RbFeCl3 (P63/mmc), biaxially strained by -1% in the (0001) plane
functional: DFT (PBEsol)
total magnetic moment per atom: 0.80 μB/atom

Rb2NiF6 (Fm-3m), biaxially strained by +1% in the (001) plane
functional: DFT (PBEsol)
theoretical lowest direct bandgap: 1.717 eV

B2 ZnEr
functional: DFT (PBEsol)
total magnetic moment per atom: 1.60 μB/atom

In2TeSe, sheet, +1.5% biaxial strain in its plane
functional: DFT (PBEsol)
remark: doubtful
conduction band minimum below the vacuum level: 4.34 eV

CdMgSSe (Pmm2)
functional: r²SCAN+rVV10
volume per atom: 25.4 Å³/atom

ordered Sn0.5Ge0.25Si0.25 (Pmm2), (001) in-plane biaxial strain of +1.5%, no out-of-plane cell relaxation
functional: DFT (PBEsol)
average nearest-neighbor distance ⟨d_NN⟩: 2.578 angstrom
shortest Si–neighbor distance in the first coordination shell: 2.513 angstrom
longest Si–neighbour distance in the first coordination sphere: 2.624 angstrom

Cs3AgS (P63/mmc)
functional: DFT (r2SCAN)
remark: doubtful
hole effective mass (harmonic mean over directions): 3.501 m_e

Sr2FeVO6 (P4/mmm), under 16 GPa pressure
functional: DFT (PBE)
average DOS within approximately ±0.2 eV of the Fermi level: 0.242 states/eV per atom
near-E_F spin polarization: -39.91 %
max. atomic spin moment m_s: 2.490 μ_B

Ge4SSeTe2 (Pm)
functional: rev-vdW-DF2
remark: doubtful: the gap is so narrow that the bands may be inverted
hole effective mass (harmonic mean over directions): 0.183 m_e

Hf2SnS3Se3, 2D form
functional: DFT (r2SCAN)
unit-cell parameter a: 3.721 angstrom
lattice constant b: 19.33 angstrom
average nearest-neighbor distance ⟨d_NN⟩: 2.591 angstrom
z_max − z_min of the atomic positions: 3.316 angstrom
shortest Hf–neighbor distance in the first coordination shell: 2.528 angstrom
longest Hf–neighbour distance in the first coordination sphere: 2.679 angstrom

ordered Hg0.5Mg0.5Se (P3m1)
functional: PET-OMat-S (machine-learned potential)
volume per atom: 28.9 Å³/atom

Zn3PAs (P-6m2)
functional: SevenNet-l3i5 (machine-learned potential)
minimum optical phonon frequency ω_min at the Γ point (imaginary modes negative): -41.23 cm^-1